Within r²SCAN, Au substituting for Zr in amorphous Ru50Zr50 (mean over sites) (remark: not checked against measurements; a learned potential made the glass; some hops end in hardly any well; only 1 site gave a value; sites were chosen for an easy hop of the host's atom) is found to have a barrier to jump into a neighbouring Zr vacancy of 0.49 eV. A Ga atom (bonded to 5 O at 1.81 to 2.07 Å) in amorphous multicomponent oxide with In, Ga and Zn cations in a mole ratio of 1:4:1 (defect-free, quenched sample 7) was studied in r²SCAN with semicore states (remark: such values missed their lab check; a learned potential made the glass), where its gallium-71 quadrupolar coupling C_Q equals -25.2 MHz. Within harmonic transition-state theory on rev-vdW-DF2, the reaction Mo(CH2CHCH2)Cp(CO)2* → Mo(cyclo[CCHCHCHCH])(CH2CHCH2)(CO)2* + H* on Mo(110) (remark: this method missed its lab check on barriers; an adsorbate's ring lies on the surface, and has nearly left its metal; it probably has a faster way to split) is found to have a log10 of the site-normalized backward rate constant in s⁻¹ at unit coverages, 300 °C of -2.2. ferroelectric t-PbZr0.5Ti0.5O3(001) (space group P4mm) between O-terminated IrO2(101) electrodes in short circuit (11 cation planes thick, ending in PbO, ordered alloy, rutile IrO2 strained to fit the film, single domain) was studied in PBEsol with a finer k-mesh on r²SCAN+rVV10 geometries (remark: the same calculation in r2SCAN+rVV10 missed its lab check; the electrode is strained by up to 5.9%; an interface reacted; includes any change in the interface's bonding), where its change in the interfacial barrier EC − EF on ferroelectric switching (P away from minus toward the electrode) equals 0.42 eV. the reaction SiH3CH3* → CH3* + SiH3* on Si-terminated TaSi2(10-12) precovered with 7.9 CH3 per nm² (1.53 nm² cell) was studied in harmonic transition-state theory on optB88-vdW//rev-vdW-DF2 (remark: the same calculation in rev-vdW-DF2 missed its lab check on clean surfaces' barriers; the layer has a lower arrangement that the search missed; the barrier may be too high, as the path starts above the reactants' lowest state; the surface itself rearranges; counts from the reactant's rearranged layer; the top may be too high, as its layer is in a higher form than the reactant's; further bonds break past the saddle), where its log10(sr) at 300 °C, with sr the reactive sticking coefficient without blocking by the layer equals -22.6. Within PBEsol ΔSCF on r²SCAN+rVV10 geometries, a C atom (bonded to 3 H and In; one of 3 alike) of intact adsorbed InMe3 on AlN(10-10) surface with every topmost Al capped by one OH and every topmost N by one H (coverage 1.08 per nm²) (remark: not checked against measurements; the surface is metastable, as it has a lower form) is found to have a C 1s CLS (ref.: C bonded to 3 H and In in InMe3 gas) of -1.53 eV. the gas-phase dissociation Sb(SiMe3)Cl2 → Sb(SiMe3)Cl + Cl was studied in r²SCAN-D4//ωB97X-D3(BJ) (remark: not checked against measurements), where its dissociation energy at 0 K equals 3.36 eV. Within HSE06-D3(BJ)//r²SCAN+rVV10, the etch step *OH + *OH → *O + H2O(g) (H2O forming from OH and a neighbouring OH; once the site has reacted with 2 HBr) on clean NiO(100) slab (1.38 nm² cell) (remark: not checked against measurements; a higher saddle may lie on the way; includes a rearrangement after desorption; no Hubbard U; the initial surface may have a lower form) is found to have an overall activation energy with desorption included, taken as the largest climb from any state to a later one of 1.84 eV.